First-principles data

DFT-r2SCAN predicts that Mo$_{2}$OsB$_{2}$ (P4/mbm) has a net magnetic moment of 0.0 μB/atom. Quantum ESPRESSO (ultrasoft) gives the +2%-strained Cu/Ni$_{3}$/Co$_{1}$/Ni$_{1}$/Re$_{1}$/Zn$_{1}$ heterostructure a work function of 4.89 eV and a cap's work of separation of 5.24 J/m². DFT-HSE06 gives LuBiO$_{4}$ (P2/m) a calculated band gap of 1.7 eV. Our DFT code (LDA, charged gate) predicts that H|Ge2Si1|H at −0.48% strain with 25×10¹² electrons per cm² has a gate voltage of 2.76 V and a capacitance-equivalent thickness of 1.67 nm. r²SCAN+rVV10 predicts that Tl2Si2O5 (P321) has a volume of 18 Å³/atom. VASP (PBEsol) predicts that GaP containing 10^17.25 Be atoms/cm³, grown at 850 °C and anion richness 0.6 (0 = anion-poor, 1 = anion-rich) has a log10 of the holes per cm³ of 17.22, a log10 of the solubility per cm³ of 20.06 and a supersaturation of -1.08 eV. DFT-r2SCAN predicts that ZnAl$_{2}$S$_{4}$ (P2$_{1}$) has a density of 2.78 g/cm³, an energy above competing phases of 58 meV/atom and a cohesive energy of 4.07 eV/atom. When ZnAl2S4 (wurtzite, P63mc) is measured, the density is 2.65 g/cm³ (direct experimental density, not x-ray). DFT-r2SCAN gives the (001) surface of Ba2Pd2In (Immm) a surface energy of 0.5 J/m2. DFT-r2SCAN gives the (100) surface of Ba$_{2}$Pd$_{2}$As (Immm) a work function of 1.6 eV. VASP (PBEsol with hybrid band edges) predicts that germanium containing 10^19.91 gallium atoms per cm³, grown in a 10^−1 bar hydrogen atmosphere at 720 °C and then heat-treated at 300 °C (remark: in holes, at the solubility limit) has a log10 of the doping limit per cm³ of 20.51. DFT-r2SCAN predicts that the (010) surface of IrPtSi (Pnma) has a surface energy of 2.2 J/m2. DFT-r2SCAN gives EuBeAsF (R$\bar{3}$m) a volume of 18 Å³/atom. DFT-HSE06 predicts that ThTeBr2 (Cmc21) has a calculated least direct gap of 2.22 eV. DFT-HSE06 predicts that TlCuRh$_{2}$Se$_{4}$ (R3m) has a calculated least direct gap of 0.89 eV. DFT-r2SCAN predicts that a neutral V$_{\mathrm{O}}$ center in Sn(TeO$_{3}$)$_{2}$ (P$\bar{3}$) has a change of the net moment by a vacancy of 0.00 μB. DFT-r2SCAN gives Ba$_{2}$Pd$_{2}$Pb (C2/c) a formation energy of -0.7 eV/atom.